{"compound": "Hf2ZrCN2", "space_group": "No. 156", "system": "Cl-on-C substitution, 1 in 4", "method": "PBE", "remark": "doubtful: it includes the strain energy of another functional's geometry", "substitution energy E_sub [eV]": 2.97}
{"compound": "WZ InP", "system": "Pb-on-In substitution, 1 in 18", "method": "SevenNet-l3i5 (machine-learned potential)", "substitution energy E_sub [eV]": 0.91}
{"compound": "pyrite-type IrS2", "system": "Ru-on-Ir substitution, 1 in 8", "method": "PBE", "substitution energy E_sub [eV]": -0.66}
{"compound": "Sb4SeTe5", "space_group": "No. 12", "system": "Pb-on-Sb substitution (next to 3 Se and 3 Te), 1 in 12", "method": "r2SCAN", "remark": "doubtful: it includes the strain energy of another functional's geometry", "substitution energy E_sub [eV]": -0.47}
{"compound": "W2Se3Te", "space_group": "No. 156", "system": "Bi-on-W substitution (next to 6 Se), 1 in 8", "method": "MACE-MPA-0+D3(BJ) (machine-learned potential)", "substitution energy E_sub [eV]": 3.12}
{"compound": "Hf3TiN4", "space_group": "No. 221", "system": "C-on-N substitution (next to 4 Hf and 2 Ti), 1 in 16", "method": "PBE", "substitution energy E_sub [eV]": 1.12}
{"compound": "Hf2Ta3NbC6", "space_group": "No. 6", "system": "F-on-C substitution (site 2 of 6), 1 in 12", "method": "PBEsol", "substitution energy E_sub [eV]": -1.63}
{"compound": "LaIrSi3", "space_group": "No. 107", "system": "Pt-on-Ir substitution, 1 in 5", "method": "LDA", "remark": "doubtful: it includes the strain energy of another functional's geometry", "substitution energy E_sub [eV]": -0.03}
{"compound": "BaCaTi2O6", "space_group": "No. 38", "system": "F-on-O substitution (3-fold site), 1 in 18", "method": "r2SCAN", "remark": "doubtful: it includes the strain energy of another functional's geometry", "substitution energy E_sub [eV]": -0.36}
{"compound": "GaAl4Sb5", "space_group": "Cm", "system": "Te substituting for Sb (next to 4 Al), 1 in 15", "method": "PBEsol", "substitution energy E_sub [eV]": 0.47}
{"compound": "Mg2GeHfO6", "space_group": "No. 146", "system": "Ga-on-Hf substitution, 1 in 4", "method": "r2SCAN+D3(BJ)-ATM", "remark": "doubtful: it includes the strain energy of another functional's geometry", "substitution energy E_sub [eV]": 7.15}
{"compound": "SiSn", "space_group": "No. 166", "system": "Al-on-Si substitution, 1 in 14", "method": "PBE", "remark": "doubtful: it includes the strain energy of another functional's geometry", "substitution energy E_sub [eV]": 0.34}